dissociation of adsorbed Ru(CH3C(O)CHC(CH2)O)(acetylacetonate)2 into adsorbed Ru(acetylacetonate)2 and adsorbed CH3C(O)CHC(CH2)O on the (10-11) surface of ruthenium, acac: acetylacetonate by optB88-vdW//rev-vdW-DF2 (remark: the same calculation in rev-vdW-DF2 missed its lab check; close to its periodic image, so may depend on the cell's size) -> activation barrier relative to the adsorbed reactant 1.10 eV
the second transition state in the aqueous oxidation of the Si-Si bond of Si(SiH3)F2-SiH3 (a cluster model of silicon) by HO2⁻, 2 further explicit waters, etchant at 1 mol/L, multistep oxidation; at this point: Si-O forms, Si-Si breaks, O-O breaks and H transfer by B3LYP-D4/C-PCM -> Si–Si(leaving group) distance 2.466 angstrom, imaginary frequency magnitude 377 cm⁻¹
α-cristobalite SiO2(101) with 4.9 single silanols per nm², band of the antisymmetric Si-O stretch of O bonded to Mg and two Si (mixed with the bend of OH bonded to Si; 2 modes per cell) at the reacting site before the step Mg-O-H* + Hf(NMe2)4 → Mg-O-Hf(NMe2)3* + HNMe2 (earlier: MgCp2 binds at O-H and loses Cp as CpH, then H2O replaces the grafted group's Cp with OH, releasing CpH), 1.6 nm² cell by rev-vdW-DF2 (remark: other bonds also changed, which the equation doesn't show) -> mean internuclear distance r of the bonds taking part in the stretch 1.672 angstrom
interstitial H near the SiO2/GaN(1-100) interface, 0.1 Å from interface 1 in a-SiO2, bonded to 1 N for q = +1 and to 1 N for q = -1 by TASK (remark: one site in one model; the H stays a proton, with its electrons on the stack's own atoms; its depth differs with its charge; the same calculation in HSE06 missed its lab check) -> effective electron correlation energy, U_eff, of the defect in charge state 0 0.05 eV
amorphous In2O3, H atom (neighbours In at 1.75 Å (which has 3 O), In at 2.23 Å (6 O); nearest O at 2.38 and 2.46 Å) at interstitial H (charge -1; as H on metal; nearest metals In at 1.7 Å, In at 2.2 Å, In at 2.6 Å, In at 2.8 Å and In at 2.9 Å) by HSE06 on r2SCAN geometries (remark: such values missed their lab check, which had only other elements; a learned potential made the glass; usually not the lowest form at this charge) -> ²H QCC (C_Q) 0.063 MHz, EFG asymmetry parameter η 0.13
ordered Mg0.25Zn0.75Se [P-43m, cubic], antimony at the magnesium position (SbMg), ordered alloy, elemental reference states for all atomic chemical potentials by r2SCAN with HSE06 band edges (remark: not checked against measurements) -> E_form (EF at midgap) 3.83 eV, lowest-formation-energy charge state at midgap 1 e
pristine (001) facet of m-HfO2, N atom (bonded to 2 C and Si, and to Hf of the surface) of intact adsorbed SiMe3(NMe2), adsorbate coverage of 0.95 per nm² by HSE06 ΔSCF on r2SCAN+rVV10 geometries (remark: its lab check passed, but had no case like this; the surface is metastable, as it has a lower form; a bond of the surface opens) -> N 1s binding energy (referenced to the vacuum level of the adsorbate-free surface, calibrated to one measured line) 405.13 eV
Rh atom dissolved interstitially in amorphous CaMgSi2O6, charge 0 e, most stable site in each amorphous cell, cell-averaged by DD-PBE0 on r2SCAN geometries (remark: not checked against measurements; a learned potential made the glass) -> dissolution energy with respect to a free Rh atom -1.51 eV
W(110)/monoclinic HfO2(010)/W(110) with an excess of 5.6 O atoms nm⁻², O atom (bonded to 1 W at 2.10 Å and 2 Hf at 2.13 to 2.17 Å; 2.5 Å from the defect's centre; 2.2 Å into the monoclinic HfO2(010) from the electrode's outer plane) at an O vacancy (3.9 Å into the monoclinic HfO2(010) from the electrode's outer plane) in a stack by r2SCAN meta-GGA (remark: one small model of the interface; includes a wider rearrangement of the stack) -> ground-state Bader charge of O -1.31 e, core-hole-induced increase in on-site electron occupation for bands within about 1 eV of EF -0.02
the reaction Ni(EtCp)2(g) + 2/3 Si3H8(g) → NiSi2(s) + 2 cyclo[C(CHCH3)CHCHCHCH](g) + 11/3 H2(g) by optB88-vdW//rev-vdW-DF2 (remark: this method missed its lab check, putting depositions too far uphill) -> ΔE_rxn (electronic) 0.13 eV, reaction free energy ΔG(T = 200 °C, pi = 1 bar for each gas) -2.53 eV, reaction free energy ΔG(T = 300 °C, pi = 1 bar for each gas) -3.00 eV, reaction free energy ΔG(T = 400 °C, pi = 1 bar for each gas) -3.48 eV
Pb2ZrTiO6 [R3m], Pd on Zr's site by DD-RSH-CAM -> E_ZPL (hole capture, initial charge -3) 2.54 eV, reorganisation energy λ for hole capture by a centre of charge -3 2.05 eV, mean phonon energy of the q → q + 1 hole-capture transition with q = -3 24 meV, classical activation energy for non-radiative capture of a hole by the defect with charge -3 0.03 eV
hydroxylated α-Al2O3(0001), with 15.3 bridging OH per nm², then modified (OH replaced by Cl: 0.7 per nm²), recoil ejection of Cl from the surface, Cl recoil perpendicular to and away from the surface, outermost site, 1 Cl–Al surface bond, cell area 1.37 nm², 0 K by r2SCAN molecular dynamics (remark: not checked against measurements; it probably comes clear as an ion, and the cost of making it neutral is counted) -> threshold energy for recoil ejection 6.25 eV, recoil threshold in units of the frozen-atom removal energy 1.18
N dangling bond back-bonded to two Si with H added, near the interface of Si3N4 with the polar faces of Al0.25Ga0.75N, a-Si3N4/Al0.25Ga0.75N(000-1) N-face, interface 2, 4.6 Å into the a-Si3N4 by r2SCAN meta-GGA (remark: one site in one model; this method missed its lab check) -> bond length N-H (q = 0) 1.017 angstrom, ν̃_harm(N-H), charge state 0 3476 cm⁻¹, anharmonic ν̃(N–H) stretch, charge state 0 3328 cm⁻¹, harmonic N–D stretching frequency, charge state 0 2540 cm⁻¹, N-D stretch frequency including anharmonicity, defect charge 0 2460 cm⁻¹
a-In–Ga–Zn–O with cation ratio In:Ga:Zn = 1:3:6, O atom (bonded to 3 Ga; 3.18 Å from the defect) at an O vacancy (charge +2; the missing O was bonded to 1 Ga and 2 Zn; nearest metals Zn at 1.8 Å, Ga at 2.4 Å, Zn at 2.5 Å, Zn at 2.7 Å and Ga at 2.8 Å) by HSE06 on r2SCAN geometries (remark: such values missed their lab check; a learned potential made the glass; includes a lasting rearrangement of the glass) -> ¹⁷O NMR quadrupolar coupling parameter C_Q 5.40 MHz
the aqueous cleavage of the Si-Sb bond of Si(OH)3-SbH2 (a cluster model of antimony-doped silicon) by HF2⁻, 3 further explicit waters, etchant at 1 mol/L, associative path by r2SCAN-D4/SMD//B3LYP-D4 (remark: this method missed its lab check) -> ΔG‡ at 25 °C (maximum rise in G from the reactants or any prior minimum) 49.2 kJ/mol, decadic logarithm of the Eyring–Polanyi rate per bond in s⁻¹ at 25 °C with etchant at 1 mol dm⁻³ 4.2
the reaction AlH* → Al* + H* on Al-terminated Ni2Al3(10-11) by harmonic transition-state theory on rev-vdW-DF2 (remark: this method missed its lab check on barriers) -> log10 of the forward rate constant in s⁻¹ at 200 °C 8.2, log10 of the forward rate constant in s⁻¹ at 300 °C 9.0, log10 of the forward rate constant in s⁻¹ at 400 °C 9.6, base-10 logarithm of the per-site reverse rate constant in s⁻¹ at 300 °C and unit coverages 7.2
short-circuited TaN(111)/Hf0.5Zr0.5O2(001)/TaN(111) capacitor with a polar Pca2_1 film and Ta-terminated electrodes, 8 cation planes thick, ordered alloy, rock-salt TaN strained to fit the film, abrupt single-domain model, polarization counted from cubic fluorite, with 1/2 O removed and 1/2 N added for each outermost cation at its top interface, polarized away from the top interface, at the interface that the polarization points away from by r2SCAN+rVV10 (remark: not checked against measurements; an electrode reconstructed) -> number of contacts per unit area between film Zr and electrode Ta atoms 12.6 per nm², minimum distance between Zr in the film and Ta in the electrode 2.98 angstrom, average Zr(film)–Ta(electrode) contact distance 3.48 angstrom, number of contacts per unit area between film Hf and electrode Ta atoms 12.6 per nm², minimum distance between Hf in the film and Ta in the electrode 2.99 angstrom, average Hf(film)–Ta(electrode) contact distance 3.55 angstrom
HfO2-on-SiO2 dielectric stack on the (001) surface of silicon, Hf atom (bonded to 6 O at 2.06 to 2.30 Å and 1 Hf at 3.82 Å; 2.0 Å from the defect's centre; 2.2 Å into the amorphous HfO2 from the SiO2/HfO2 interface nearest the channel's upper face) at an O vacancy (charge 0; 1.1 Å into the amorphous HfO2 from the SiO2/HfO2 interface nearest the channel's upper face) in a stack by r2SCAN ΔSCF on HSE06 geometries (remark: atoms' shifts narrowly missed their lab check; one small model of the interface; a final state kept from drawing electrons into an empty level; the frozen core made Hf's shifts 21% too large in test molecules) -> ΔBE(Hf 4f) vs. the interior mean of defect-free amorphous HfO2 -0.70 eV
wz-BeO with a cation-site Zn concentration of 50%, 0 GPa, one Be24Zn24O48 quasirandom supercell, spatially uniform +P to −P switching through P6_3/mmc by r2SCAN meta-GGA -> c-axis spontaneous polarization, half the polarization change on switching 100.2 μC/cm²
zinc-blende InP [F-43m], N on P's site next to interstitial H, charge 0, C3v symmetry, local vibrational mode: the 3rd highest of 4, 2-fold degenerate by r2SCAN meta-GGA -> change in harmonic wavenumber upon deuteration at the defect's H site -11.4 cm⁻¹, H/D wavenumber ratio in the harmonic approximation on deuteration of the defect 1.027, Δω_harm (¹⁴N → ¹⁵N at the defect N) -13.3 cm⁻¹
the reaction Al(C2H5)3Cl* → Al(C2H5)2Cl* + C2H5* on Al-terminated NiAl(100) by harmonic transition-state theory on rev-vdW-DF2 (remark: this method missed its lab check on barriers) -> log10 of the forward rate constant in s⁻¹ at 200 °C 9.3, log10 of the forward rate constant in s⁻¹ at 300 °C 9.9, log10 of the forward rate constant in s⁻¹ at 400 °C 10.3, base-10 logarithm of the per-site reverse rate constant in s⁻¹ at 300 °C and unit coverages 1.5
AlN [P63mc], Ca on Al's site at the threading mixed (a+c) dislocation, Burgers vector 1/3⟨11-23⟩, line along [0001], glide plane (1-100), lowest core structure found, one defect per 10.0 Å of line by r2SCAN meta-GGA (remark: this method missed its lab check in Si; may not be converged with the cell's size) -> binding energy to the dislocation in charge state -1 (positive = attractive) 2.92 eV, binding energy to the dislocation in charge state +1 (positive = attractive) 4.50 eV, binding energy to the dislocation in charge state 0 (positive = attractive) 3.71 eV
substitutional vanadium on an titanium site in a-Ti35Al15N50, mean value over the sites sampled by r2SCAN meta-GGA (remark: a learned potential made the glass) -> Bader partial charge of vanadium 1.52 e, Bader volume of V 9.6 Å^3, magnetic moment on V 1.20 μ_B, dNN of V 1.94 angstrom
clean W(110), Al atom (in C4H10AlO; bonded to O and C, and to 2 W of the surface) of the adsorbed product of the step AlMe2(OiPr) → AlMe(OiPr)* + Me*, adsorbate coverage of 0.88 per nm² by PBEsol ΔSCF on r2SCAN+rVV10 geometries (remark: not checked against measurements; the product may have lower forms) -> core-level Al 2p3/2 binding-energy shift (relative to Al bonded to O and 2 C in gaseous AlMe2(OiPr), after adding the adsorbate-free surface's work function) -1.73 eV
N on C's site with added H near the interface of nitrided SiO2 on the polar faces of 4H-SiC, nitrided SiO2/4H-SiC interface 1 (Si face, (0001)), 3.8 Å into the 4H-SiC by HSE06 hybrid DFT (remark: one site in one model; a metastable level; its depth differs with its charge; this method missed its lab check) -> Et − Ev (+2/+1), 4H-SiC 2.15 eV, Et − Ev (+1/0), 4H-SiC 0.74 eV
unfunctionalized (0001) face of hexagonal La2O3, Cl atom (bonded to Hf, and to La of the surface; one of 2 alike) of intact adsorbed HfCl4, adsorbate coverage of 0.83 per nm² by r2SCAN ΔSCF on r2SCAN+rVV10 geometries (remark: not checked against measurements; a little less sure, as it converged slowly) -> ΔBE(Cl 2p3/2) vs. Cl bonded to Hf in HfCl4(g) -2.65 eV, final-state term of ΔBE(Cl 2p3/2) vs. gas-phase HfCl4 (reference Cl bonded to Hf) -1.08 eV
clean Ag(111), reaction H2O → OH* + H* (dissociative adsorption), 1.15 nm² surface cell by transition-state theory on RPBE//r2SCAN+rVV10 (remark: r2SCAN+rVV10 missed its lab check on barriers) -> log10(rate/s⁻¹) per free site from the gas at 1 Torr, 100 °C -21.7, log10(rate/s⁻¹) per free site from the gas at 1 Torr, 200 °C -16.5, log10(rate/s⁻¹) per free site from the gas at 1 Torr, 300 °C -13.0, log10(rate/s⁻¹) per free site from the gas at 1 Torr, 400 °C -10.5
hydroxylated β-Ga2O3(010), with 5.8 terminal OH and 5.8 bridging OH per nm², N atom (in C9H17N2Zr; bonded to 2 C and Zr, and to Ga of the surface) of the adsorbed product of the step O-H* + ZrCp(NMe2)3 → O-Zr(C5H5)(NMe2)2* + HNMe2, coverage 0.73 per nm² by HSE06 ΔSCF on r2SCAN+rVV10 geometries (remark: not checked against measurements; the product may have lower forms) -> ΔEB(N 1s) referenced to the mean of 3 N atoms bonded to 2 C and Zr in gas-phase CpZr(NMe2)3 0.14 eV
all-amorphous SiO2-on-InGaZnO4 stack, Si atom (bonded to 3 O at 1.58 to 1.69 Å and 1 Si at 2.39 Å; 1.4 Å from the defect's centre; 2.0 Å into the amorphous SiO2 from the interface) at an O vacancy (charge 0; 3.2 Å into the amorphous SiO2 from the interface) in a stack by PBEsol ΔSCF on HSE06 geometries (remark: atoms' shifts narrowly missed their lab check; one small model of the interface; the frozen core made Si's shifts 12% too large in test molecules) -> ΔBE(Si 2p) vs. the interior mean of defect-free amorphous SiO2 -1.37 eV, Si 2p core-level shift in the initial-state approximation, relative to the average for atoms inside the amorphous SiO2 in the absence of the defect -0.63 eV, Si 2p final-state shift, referenced to the mean peak position in the interior of the pristine amorphous SiO2 -0.74 eV
bare tetragonal SrTiO3(001), SrO-ended, ordered monolayer of the sulfonic acid C4H10O3S (R-SO3H → RSO3* + H*, R = butyl, H* on a surface anion) by r2SCAN+rVV10 on rev-vdW-DF2 geometries (remark: not checked against measurements; a small difference, which magnifies errors) -> differential reaction energy per molecule from 2.20 to 3.30 molecules/nm² (negative = favorable) -3.3 eV, differential reaction energy per molecule from 3.30 to 4.95 molecules/nm² (negative = favorable) -2.1 eV
amorphous In-Ga-Zn oxide (In:Ga:Zn = 1:2:1), metal with a share of the trapped electrons at an O vacancy holding one H (charge -1; with two electrons trapped on metals) by r2SCAN ΔSCF (remark: not checked against measurements; a learned potential made the glass; without the cell's charged background, about 0.2 eV higher per unit of positive charge; some sites may ionize in a larger cell; some sites aren't minima in HSE06; some sites include a lasting rearrangement of the glass; most sites are probably less stable than at charge +1) -> average Ga 2p binding energy shift for 21 sites occupied by Ga, with respect to the Ga average in the defect-free film -0.65 eV, lowest Ga 2p binding energy shift among 21 Ga sites with respect to the Ga average in the defect-free film -1.05 eV, ΔBE(Ga 2p) relative to the Ga mean in the defect-free film (max of 21 Ga sites) -0.34 eV, average In 3d binding energy shift for 22 sites occupied by In, with respect to the In average in the defect-free film -0.50 eV, lowest In 3d binding energy shift among 22 In sites with respect to the In average in the defect-free film -0.88 eV, ΔBE(In 3d) relative to the In mean in the defect-free film (max of 22 In sites) 0.15 eV
Zn2SnO4 (P4122) with W on 3.12% of the Zn sites (7.7×10²⁰ cm⁻³), periodic array of neutral dopants, site beside 6 O, at the undoped r2SCAN lattice, site symmetry 2 by r2SCAN meta-GGA (remark: not checked against measurements) -> mean bond distance between the tungsten atom and its first neighbours 2.121 angstrom, shortest bond length around W 2.097 angstrom, longest W nearest-neighbor bond length 2.143 angstrom, W offset from the regular lattice position 0.07 angstrom, total magnetization per dopant atom 3 μ_B, mean bond distance between the atom to be replaced and its first neighbours in the perfect host crystal 2.123 angstrom